DFT results

W2SnMoS8 (tungsten tin molybdenum sulfide) (Pmm2)
functional: LDA
remark: doubtful: it includes the strain energy of another functional's geometry
ΔE_mix vs. P-6m2 WMoS4 and P-6m2 WSnS4: 92.95 meV/atom